Computed values

Calculations on LuAgS2 in I41md with r²SCAN, of the electrons alone yield an optical birefringence of 0.134 and a refraction index of 2.660.
Calculations on LiCd2BrCl4 in P-3m1 with r²SCAN, of the electrons alone, at long wavelengths yield an optical birefringence of 0.139 and a refraction index of 1.786.
With r²SCAN, of the electrons alone, at long wavelengths, we obtain for Na₃AuSe₂ in R3̄c, No. 167 an optical birefringence of 0.494 and a refraction index of 2.115.
With r²SCAN, of the electrons alone, at long wavelengths, we obtain for Cu₂ZrSeI₄ in I4, No. 79 an optical birefringence of 0.191 and a refraction index of 2.889.
With HSE06, of the electrons alone, at long wavelengths, we obtain for KAuS in Cmcm, No. 63 an optical birefringence of 0.487 and a refraction index of 1.990.
Calculations on BaHfSe₃ in Pnma, No. 62 with r²SCAN, of the electrons alone, at long wavelengths yield an optical birefringence of 0.053 and a refraction index of 3.018.
Calculations on GeS in P213 with r²SCAN, of the electrons alone, at long wavelengths yield an optical birefringence of 0.000 and a refraction index of 3.072. When GeS (Pnma) is measured, the refractive index is 3.267 (at 589 nm).
Calculations on BeF2 in P41212 with r²SCAN, of the electrons alone, at long wavelengths yield an optical birefringence of 0.004 and a refraction index of 1.342. When BeF2 (amorphous) is measured, the refractive index is 1.275 (at 589 nm).
Calculations on Mg₂Ru(CN)₆ in P3̄1m, No. 162 with r²SCAN, of the electrons alone, at long wavelengths yield an optical birefringence of 0.174 and a refraction index of 1.808.
With HSE06, of the electrons alone, at long wavelengths, we obtain for Ba₂LaSbO₆ in R3̄, No. 148 an optical birefringence of 0.019 and a refraction index of 1.960.
With r²SCAN, of the electrons alone, at long wavelengths, we obtain for LiAlTe2 in I-42d an optical birefringence of 0.054 and a refraction index of 2.367.
Calculations on WTe₂ in P6₃/mmc, No. 194 with HSE06+D3, of the electrons alone, at long wavelengths yield an optical birefringence of 0.828 and a refraction index of 3.920.
Calculations on In(CN₂)F in Pmmm, No. 47 with HSE06, of the electrons alone, at long wavelengths yield an optical birefringence of 0.582 and a refraction index of 1.756.
With r²SCAN, of the electrons alone, at long wavelengths, we obtain for Y₂O₂(C₄O₄) in C2/m, No. 12 an optical birefringence of 0.350 and a refraction index of 1.849.
Calculations on BaLaAgBr₆ in P6̄, No. 174 with r²SCAN, of the electrons alone, at long wavelengths yield an optical birefringence of 0.028 and a refraction index of 2.030.
Calculations on Rb2TiAs2 in Ibam with r²SCAN, of the electrons alone, at long wavelengths yield an optical birefringence of 1.726 and a refraction index of 2.803.
Calculations on CuScS₂ in Pnma, No. 62 with r²SCAN, of the electrons alone, at long wavelengths yield an optical birefringence of 0.221 and a refraction index of 2.996.
With HSE06, of the electrons alone, at long wavelengths, we obtain for SrNb₂O₆ in P3̄, No. 147 an optical birefringence of 0.326 and a refraction index of 1.929.
Calculations on CsBePO4 in Pnma with r²SCAN, of the electrons alone, at long wavelengths yield an optical birefringence of 0.004 and a refraction index of 1.621.
Calculations on LaI₂Br in Cmcm, No. 63 with r²SCAN, of the electrons alone yield an optical birefringence of 0.294 and a refraction index of 2.145.
Calculations on Tl₂W₂O₇ in Amm2, No. 38 with r²SCAN, of the electrons alone, at long wavelengths yield an optical birefringence of 0.089 and a refraction index of 2.320.
With r²SCAN, of the electrons alone, at long wavelengths, we obtain for LiSrAs in Pnma, No. 62 an optical birefringence of 0.054 and a refraction index of 2.764.